Simulation summary

- Ca6N3IBr2 [P-3m1]: r2SCAN shifted to the HSE06 gap optical absorption edge at 1 μm⁻¹ (direct transitions only) 3.56 eV, theoretical absorption onset relative to the band gap 0.16 eV, optical absorption edge at 10 μm⁻¹ (direct transitions only) 3.97 eV, optical absorption coefficient for vertical transitions at a wavelength of 589 nm 0.00 per μm, theoretical maximum power conversion efficiency of a 0.5 μm thick solar cell from direct absorption 1.0 %
- Rb3ReBr2F6 [C2/m]: r²SCAN density of states effective mass for electrons 7.3 m0, electron effective density of states (Nc) at 300 K 4.9e+20 cm⁻³, energy of the next same-spin conduction band above the lowest conduction band 3.77 eV, energy offset to the CBM of the other spin channel 0.83 eV, hole DOS effective mass 14 m0, effective DOS Nv (T = 300 K) 1.3e+21 cm⁻³
- La2Al3Ge [P-6m2]: r²SCAN average Bader charge of La 1.37 e, average Bader charge of Ge -2.19 e
- Hf2RuRh [Pmma]: r²SCAN CIELAB lightness L* 71, colour parameter a* 2, CIELAB b* 5, CIELAB chroma C* 6
- AgCrO4 [P2_1/c]: r²SCAN electron effective mass along c 0.97 m0, electron effective mass along b 2.6 m0, electron effective mass perpendicular to the bc plane 48 m0
- Hf2TiNi2Pt2As4 [Pm]: r²SCAN E_f -0.82 eV/atom
- Sc4PtCu2Al [R-3m]: r²SCAN C11 163 GPa, C12 81.7 GPa, C13 62.6 GPa, C33 178 GPa, C44 43.1 GPa, C14 -13.7 GPa
- MgInF5 [C2/c]: HSE theoretical direct band gap 7.07 eV, theoretical fundamental gap including spin–orbit effects 7.07 eV
- Zn5Al4 [I4/mmm]: r²SCAN volume-normalized absorption cross section of a small nanosphere in water (400–700 nm) 5.3 μm²/μm³, volume-normalized absorption cross section of a small nanosphere in water (700–1350 nm) 0.72 μm²/μm³
- Ca2MgPt4Ga3 [P-4m2]: r²SCAN volume-normalized absorption cross section of a small nanosphere in water (400–700 nm) 26 μm²/μm³, volume-normalized absorption cross section of a small nanosphere in water (700–1350 nm) 4.5 μm²/μm³
- TiMnAs [Pnma]: r²SCAN maximum ρλ over the transport axes 51.0 ×10⁻¹⁶ Ω m², current spin polarization -40 %
- Pt2GeSi [Pmc2_1]: HSE theoretical band gap 0.00 eV